Computed values

## thermal ALD of Mo on Mo(321) from MoF6, then NH3, doses: 10 Pa for 2 s then 100 Pa for 10 s, with 5 s purges
a mean-field microkinetic model on RPBE//rev-vdW-DF2 (worse than guessing on published processes) results
remark: this model missed its lab check; every site acts as a step edge in the model; saturation is unsure, as dense layers rebuild the surface; etching; that may be false, as this functional puts deposition too far uphill; etching may be this functional's error
net growth per cycle (GPC) of Mo at 300 °C: -1.0 atoms/nm²
net growth per cycle (GPC) of Mo at 400 °C: -48000 atoms/nm²